Simulation summary

B_Al at the 180° (11-20) domain wall in wurtzite AlN, armchair IDB, q = 0, 107 Å² of boundary per defect / r2SCAN on r2SCAN+rVV10 geometries (remark: not checked against measurements) / defect binding energy at the domain wall, where positive values favor binding 0.219 eV / magnitude of the defect energy difference between the two domains 0.000 eV
H/Si(100)-(2×1) at one H per dimer atom, H2 adsorbed, A = 1.18 nm², P = 10 Pa / transition-state theory on rev-vdW-DF2//r2SCAN+rVV10 (remark: not checked against measurements) / log10 of the equilibrium fractional coverage by the intact molecule at 250 °C, ignoring reactions -7.5
the reaction CH3C(O)CHC(CH2)O* → CH2C(O)CHC(CH2)O* + H* on Ni/Si-terminated NiSi(010) (axes b < a < c) / rev-vdW-DF2 / TS C···H distance (bond cleavage) 1.60 Å / TS imaginary mode frequency with a frozen slab (absolute value) 921 1/cm / Bader charge on the adsorbate in the transition state (net) -2.12 e / zero-point energy correction to the forward activation energy -0.16 eV
α-cristobalite SiO2(101) with 4.9 Q3 silanols (single Si-OH) per nm², reaction O-AlEt2* → O-AlHEt* + CH2=CH2 (β-hydride elimination; following O-H* + AlEt3 → O-AlEt2* + C2H6; the grafted Al is bonded to one O and one OH of the surface), 1.63 nm² surface cell / ωB97M-V//r2SCAN+rVV10 (remark: not checked against measurements) / energy change of reaction, final state = separated products 1.64 eV / reaction energy to the separated products at the best site found 1.36 eV / energy of reaction to the adsorbed products (desorption not included) 1.45 eV / desorption energy of the volatile product 0.19 eV
am-Ga2O3, Ga atom (neighbours O at 1.84, 1.86, 1.86 and 1.86 Å; nearest metal Ga at 3.08 Å; 4.13 Å from the defect) at an O vacancy holding one H (charge 0; as H on metal; the missing O was bonded to 3 Ga; nearest metals Ga at 1.7 Å, Ga at 1.9 Å, Ga at 2.1 Å, Ga at 2.8 Å and Ga at 3.1 Å) / HSE06 on r2SCAN geometries (remark: a learned potential made the glass; this form is never the stable one in HSE06) / s-like net spin within the atom's PAW radius 0.011 electrons / p spin population ρp inside the atom's PAW sphere 0.009 electrons / d spin density integrated over the atom's PAW sphere 0.002 electrons
a single W adatom at a close-packed step of W(110) / transition-state theory on RPBE with r2SCAN+rVV10's prefactor (remark: the same calculation in r2SCAN+rVV10 missed its lab check on barriers) / hopping rate per path for step descent at 25 °C 1.7e-23 s⁻¹ / hopping rate per path for step descent at 100 °C 2.1e-16 s⁻¹ / hopping rate per path for step descent at 250 °C 2.6e-08 s⁻¹ / hopping rate per path for step descent at 400 °C 0.00078 s⁻¹
wurtzite Al0.75Sc0.25N with Ga on 16.7% of the cation sites, stress-free, one quasi-random Al28Sc12Ga8N48 cell / DFT-HSE06 (remark: not checked against measurements) / cell parameter a 3.230 Å / c lattice parameter 5.052 Å
SiCl3_ads → SiCl2_ads + Cl_ads on silicon-terminated NbSi2(10-12) / harmonic transition-state theory on r2SCAN+rVV10//rev-vdW-DF2 (remark: the same calculation in rev-vdW-DF2 missed its lab check on barriers) / log10 of the forward rate constant in s⁻¹ at 200 °C 10.9 / log10 of the forward rate constant in s⁻¹ at 300 °C 11.1 / log10 of the forward rate constant in s⁻¹ at 400 °C 11.3 / log10 of the reverse rate coefficient in s⁻¹ per surface site at 300 °C, for unit coverages of the reacting species 6.6
organosilicate glass (SiCOH) with CH2 as a quarter of its bridges (modelled as Si32C16O48H32), one Ne atom, at one cell's lowest site, centred 2.75 Å from the nearest atom of the undisturbed glass, closest contact Ne to H 2.76 Å / rev-vdW-DF2 on r2SCAN+rVV10 geometries (remark: not checked against measurements; the glass is a bond-switching model) / insertion energy (from the gas phase, negative when bound) -0.07 eV
monoclinic HfO2 [No. 14], nearest-neighbor H_i–Sr_Hf pair, net magnetization 1 μB (q = -2), 0 μB (q = -3) / HSE06 + one-dimensional multiphonon theory (remark: one charge is never the lowest (negative U); the pair isn't bound at some charges; one vibration describes it poorly; depends on where the coupling is taken; such values missed their lab check badly, and real capture can be far faster) / σn (direct multiphonon, 300 K, q = -2) 6.5e-19 cm² / σn (direct multiphonon, 150 K, q = -2) 2.5e-20 cm² / σn (direct multiphonon, 450 K, q = -2) 3.2e-18 cm² / direct multiphonon rate coefficient for electron capture at T = 300 K into the defect with initial charge q = -2 6.1e-12 cm³/s / Ea of the electron capture cross section around 300 K, defect initially in charge state -2 0.11 eV
hydroxylated monoclinic ZrO2(-111) with 4.5 bridging OH nm⁻², reaction [C4H8O]H* + Ru(EtCp)2 → [C4H8O]Ru(EtCp)* + EtCpH (Ru(EtCp)2 = bis(ethylcyclopentadienyl)ruthenium) at a full inhibitor layer of butanal (bound by butanal + H* → C4H9O*; 3.0 per nm²), A = 1.33 nm², P = 10 Pa / transition-state theory on r2SCAN+rVV10 (remark: not checked against measurements; the separated products may be too high; with estimated vibrations) / Ea for desorption of the gaseous product (Arrhenius, 250 °C) 0.39 eV / log10(A_des / s⁻¹) for the gaseous product at 250 °C 16.3 / log10 k_des (k_des in s⁻¹) for the gaseous product at 250 °C 12.6
bond-breaking step that turns adsorbed CH2N into adsorbed CH2 plus nitrogen adatom on Al/Sc-terminated Al3Sc(111) / harmonic transition-state theory on rev-vdW-DF2 (remark: this method missed its lab check on barriers) / log10 of the forward rate constant in s⁻¹ at 200 °C 1.6 / log10 of the forward rate constant in s⁻¹ at 300 °C 3.6 / log10 of the forward rate constant in s⁻¹ at 400 °C 5.0 / log10 of the reverse rate coefficient in s⁻¹ per surface site at 300 °C, for unit coverages of the reacting species -2.9
antipolar Pbca-Hf0.5Zr0.5O2 with 6.25% of the host cations replaced by silicon, epitaxially strained to the (111) plane of the polar phase at +1% biaxial strain, in its own lowest-energy orientation, single Hf15Zr15Si2O64 SQS / r2SCAN+rVV10 / Si effective coordination number 4.3 / average first-shell bond length of Si 1.724 Å / Hf effective coordination number 6.7 / average first-shell bond length of Hf 2.138 Å / Zr effective coordination number 6.7 / average first-shell bond length of Zr 2.154 Å
the reaction CH3CH2OH* + Br* → CH3CH2O* + HBr* on Mo(110) / optB88-vdW//rev-vdW-DF2 (remark: the same calculation in rev-vdW-DF2 missed its lab check) / activation barrier with respect to the separately adsorbed reactants 1.27 eV
Ge-doped In2O3 (Ia-3, 9.5×10²⁰ cm⁻³, 3.12% of In sites substituted), periodic neutral impurity centers of point group -3, first coordination shell of 6 O, pristine r2SCAN lattice vectors, non-SOC calculation / LAK on r2SCAN geometries (remark: not checked against measurements; another form is close in energy, and other methods may prefer it) / impurity scattering potential for electrons (rms matrix element times cell volume) at q = 0.62 Å⁻¹ and 1.21 eV from the conduction band edge 50 eV Å³
Li2AgSn2 [I41/amd], r2SCAN structure / r2SCAN + SOC + Boltzmann transport with a constant relaxation time (remark: the same calculation in r2SCAN missed its lab check on Hall coefficients for a constant mean free path) / ordinary Hall coefficient for B ∥ a and ωcτ ≪ 1 at 295 K (RH < 0 for electrons) 4.70 ×10⁻¹⁰ m³/C / weak-field ordinary Hall constant at 295 K for a c-axis field (positive if hole-like) 2.33 ×10⁻¹⁰ m³/C / low-field ordinary Hall constant at 295 K, averaged over field directions (positive if hole-like) 3.91 ×10⁻¹⁰ m³/C